The (010) surface of Ta₅Rh in Cmmm (6.8 Å film) was studied in r²SCAN+SOC, where its N(E) within ~0.2 eV of EF equals 1.008 states/eV per atom.
The (100) surface of HfNb₄N₅ in I4/m (10.5 Å film) was studied in DFT-r2SCAN, where its N(E) within ~0.2 eV of EF equals 0.355 states/eV per atom.
Within DFT-PBEsol, a thin (100)-oriented layer of AgCu₄Al₂ (about 8 Å thick (on the ordered crystal's own axes), with Ni for the outermost Ag) is found to have a N(E) within ~0.2 eV of EF of 0.349 states/eV per atom.
Within r²SCAN+SOC, Nb4N5 in I4/m is found to have a N(E) within ~0.2 eV of EF of 0.201 states/eV per atom.
Within DFT-r2SCAN, PtPd₅GeSi₂ in Amm2 is found to have a N(E) within ~0.2 eV of EF of 0.198 states/eV per atom.
The (010) surface of CuInGa3 in P21/m (3.9 Å film) was studied in HSEsol (remark: doubtful), where its N(E) within ~0.2 eV of EF equals 0.252 states/eV per atom.
Within r²SCAN+rVV10, TiRu₂Al in P4/mmm is found to have a N(E) within ~0.2 eV of EF of 0.610 states/eV per atom and an average vF of 3.959 10⁵ m/s.
Within r²SCAN+SOC, the (010) surface of BaPtZn3 in Cmc21 (18.0 Å film) is found to have a N(E) within ~0.2 eV of EF of 0.467 states/eV per atom.
The (101) surface of CuAu-type NbIr (6.9 Å film) was studied in rVV10 (remark: doubtful: the cells may differ in a second way, such as a distortion that only some of them made, so their differences needn't come from the stated change), where its N(E) within ~0.2 eV of EF equals 1.063 states/eV per atom.
The (010) surface of TiMo₃ in Cmmm (11.2 Å film) was studied in HSEsol, where its N(E) within ~0.2 eV of EF equals 0.758 states/eV per atom.
The (100) surface of La5P4Sb in C2/m (12.4 Å film) was studied in DFT-PBEsol, where its N(E) within ~0.2 eV of EF equals 0.273 states/eV per atom.
Within DFT-HSE06, the (110) surface of MnFe₂Ge in F4̄3m (4.0 Å film) is found to have a N(E) within ~0.2 eV of EF of 0.265 states/eV per atom, a spin polarization near the Fermi level of -1.56 % and a maximum atom-resolved spin moment of 3.896 μ_B.
A (101) film of Zr6C2N (about 10 Å thick ({301} on the underlying tetragonal axes), with Si for the outermost C) was studied in DFT-r2SCAN, where its N(E) within ~0.2 eV of EF equals 0.842 states/eV per atom.
Within HSEsol, the (001) surface of Zr₈Au in I4/mmm (8.4 Å film) is found to have a N(E) within ~0.2 eV of EF of 0.628 states/eV per atom.
A thin (110)-oriented layer of ScPt₂In (about 7 Å thick) was studied in HSE12s+SOC, where its N(E) within ~0.2 eV of EF equals 0.306 states/eV per atom.
The (100) surface of Hf₂PtSi₂ in P4/mbm (9.5 Å film) was studied in DFT-r2SCAN, where its N(E) within ~0.2 eV of EF equals 0.391 states/eV per atom.